First-principles data

Crystal; Symmetry; System; Theory; Result
3R-S2W; R3m, #160; uniaxial strain ε = -1.6% along [1-100]; HSE06+D3; lowest zone-centre optic mode frequency (negative when imaginary) 309.7 cm^-1
BiO6SbSr2; C2/m, #12; -; DFT (PBEsol); "G_VRH 46.15 GPa; E_VRH 123.8 GPa; highest Γ-point phonon frequency of the simulation cell 653.9 cm^-1; polycrystalline Poisson's ratio ν (Hill average) 0.341; longitudinal sound velocity v_l (polycrystalline) 5.302 km s⁻¹; polycrystalline transverse sound velocity 2.603 km s⁻¹"